Calculated properties

CuF3 (copper fluoride), 2D slab / HSE06 / ionization energy 11.72 eV
ZrPt2S2Se4 (Cm), sheet, 1 layer / r2SCAN+rVV10 (remark: doubtful) / ionization energy 5.91 eV
ordered PtS0.5Se1.5, 2D slab / r2SCAN+rVV10 (remark: doubtful) / ionization energy 6.20 eV
orthorhombic NiV2O6 (nickel vanadium oxide) (Amm2), (010)-oriented surface, film 10.7 angstroms in thickness / HSE06 / ionization energy 8.61 eV